Simulation summary

EuHfN4Zr2 (R-3m); r2SCAN; total magnetic moment per atom 0.00 μB/atom
U3Pd3Sb4 (I-43d); PBE; atomic volume 23.1 Å³ per atom